DFT (LDA) run on SnGe2Si5 (Pmm2), -2.4% biaxial strain in the (100) plane (remark: without LO-TO splitting) finished: highest zone-center phonon = 488 cm⁻¹
hybrid DFT (HSE06) run on BaPdSiGe₂ (I4mm, #107), biaxial ε_∥ = +2%, (100) plane (remark: without LO-TO splitting) finished: highest zone-center phonon = 260 cm⁻¹
DFT-PBEsol run on Ta₆CN₅ (R32, #155) (remark: without LO-TO splitting) finished: highest zone-center phonon = 701 cm⁻¹
DFT (r2SCAN) run on TeS (P1, #1) (remark: doubtful: it relaxed to a cell whose proportions differ from the given one's by over 8%; without LO-TO splitting) finished: highest zone-center phonon = 430 cm⁻¹